Computed values

## ZrIrCo4 (F-43m)
PBEsol+DMFT results
largest local d moment surviving at long times in the paramagnet: 0.720 μB
largest instantaneous d-shell moment m_inst: 1.581 μB

## ZrNiSi (I4/mmm), (001) surface, 12.9 Å film
rMS-RPBEl results
E_vac − E_F: 2.7 eV

## GaAgPt2 (No. 123), aluminum dopant on a gallium site, sublattice concentration 1/8
r²SCAN results
substitution energy E_sub: -1.1 eV

## VCoPtPd (I-4m2)
r²SCAN results
remark: doubtful
net magnetization: 0.1 Bohr magnetons per atom

## CuLaSrTe3 (No. 2), neutral lanthanum-on-strontium antisite, supercell size: 36 atoms, reference: pure elements
WC results
remark: doubtful: it includes the strain energy of another functional's geometry
defect formation enthalpy ΔH_f: 0.5 eV

## Sr2CuGe2O7 (P-421m), (100) surface, 12.4 Å film
r2SCAN+D3(BJ) results
calculated bandgap: 1.0 eV

## Pt2MoSi3 (No. 26), neutral platinum vacancy (10-fold site), periodic cell with 24 atoms
MS1 results
electronic density of states near the Fermi level (within about 0.4 eV): 0.252 states/eV per atom

## MgPtAgGa (F-43m), (110) surface, 8.9 Å film
PET-OMAD-S (machine-learned potential) results
surface energy γ: 0.9 J/m^2

## (010) Zn3MgSeTe3 surface (No. 8), 10.7 Å thin film
HSE results
calculated bandgap: 2.7 eV

## Pt3TeS5 (No. 8)
r2SCAN+D3(BJ) results
a-axis lattice constant: 12.15 Å
b-axis length: 3.628 Å
lattice parameter c: 8.205 Å
ρ: 8.123 g/cm^3
mean nearest-neighbor separation: 2.413 Å
∠(a, c) of the conventional cell: 99.14 deg

## Ti2Ba3S7 (No. 139), tellurium dopant on a sulfur site (site 3 of 3), sublattice concentration 1/14
revPBE0 results
remark: doubtful
calculated largest spacing between adjacent energy levels near the Fermi level: 0.875 eV
calculated energy of the lowest unoccupied state relative to the highest occupied state: 0.875 eV

## (111) IrCa6Sr2 surface (No. 225), 19.5 Å thin film
r2SCAN+SOC results
E_vac − E_F: 2.7 eV

## Na2KSb, film with its surfaces parallel to the (110) planes, around 8 angstroms thick, outermost sodium swapped out for lithium
HISS+SOC results
calculated bandgap: 0.9 eV

## Hf2CN4 (P-3m1), Bi substituting for Hf, 1 in 8
r²SCAN results
calculated largest spacing between adjacent energy levels near the Fermi level: 2.243 eV
calculated energy of the lowest unoccupied state relative to the highest occupied state: 0.048 eV

## orthorhombic TiLaO3 (No. 62), fluorine dopant on an oxygen site (5-fold site), x_F = 8.33%
HSE results
remark: doubtful: the cells may differ in a second way, such as a distortion that only some of them made, so their differences needn't come from the stated change
electronic density of states near the Fermi level (within about 0.4 eV): 0.243 states/eV per atom

## Zn3BN3 (No. 123)
LDA results
electronic density of states near the Fermi level (within about 0.4 eV): 0.061 states/eV per atom

## (001) Li2O surface (No. 136), 9.2 Å thin film
HISS results
calculated E_g (direct): 5.117 eV

## Bi4Y3InO12 (P1)
r²SCAN results
atomic volume: 15 Å³ per atom

## (110) vacancy-ordered double perovskite PdRb2Br6 surface, 14.6 Å thin film
LDA results
calculated bandgap: 0.7 eV

## InAlPt3Pd3 (No. 12)
HSE results
atomic volume: 15 Å³ per atom

## (100) FeLaGe3 surface (No. 107), 8.6 Å thin film
AM05 results
E_vac − E_F: 3.7 eV

## LaB7C (No. 187)
WC results
enthalpy of formation: 0.4 eV per atom

## ordered Sr0.5Ca0.5Bi3 (No. 123), indium dopant on a bismuth site (next to 8 Bi and 4 Sr), sublattice concentration 1/24
MACE-MPA-0 (machine-learned potential) results
substitution energy E_sub: 0.1 eV

## GaInNb4B2 (No. 187), germanium dopant on an indium site, sublattice concentration 1/4
optB88-vdW results
remark: doubtful: it includes the strain energy of another functional's geometry
substitution energy E_sub: -0.2 eV

## RhAs (Pnma), (100) surface, 11.2 Å film
LDA results
E_vac − E_F: 5.1 eV

## BSi2As (No. 122)
r²SCAN results
atomic volume: 16 Å³ per atom

## (10-11) Al7In6 surface (No. 166), 4.8 Å thin film
HSE results
calculated bandgap: 0.0 eV

## Bi2Se3O10 (No. 15), arsenic dopant on an oxygen site (site 4 of 5), sublattice concentration 1/20
GGA-PBEsol results
calculated energy of the lowest unoccupied state relative to the highest occupied state: 0.541 eV

## Sn2VNb4 (No. 166)
HSE results
calculated bandgap: 0.0 eV

## (010) Zn3PtBa surface (No. 36), 18.0 Å thin film
HISS results
electronic density of states near the Fermi level (within about 0.2 eV): 0.395 states/eV per atom

## (100) In8Au surface (No. 139), 9.8 Å thin film
HSE results
electronic density of states near the Fermi level (within about 0.2 eV): 0.314 states/eV per atom

## (0001) Zn2Pt3 surface (No. 166), 10.6 Å thin film
r²SCAN results
surface energy γ: 1.1 J/m^2